Computed values

compound, system, theory, remark, quadrupole coupling C_Q of ⁶⁷Zn [MHz]
InGaZnO4 (amorphous), "Zn atom (bonded to 4 O; 3.98 Å from the defect) at an O vacancy holding one H (charge +1; as H on metal; the missing O was bonded to 1 In, 1 Ga and 1 Zn; nearest metals Zn at 2.0 Å, Ga at 2.0 Å, In at 2.5 Å, Ga at 2.7 Å and Ga at 3.1 Å)", HSE06 on r2SCAN geometries, such values missed their lab check; a learned potential made the glass, 20.2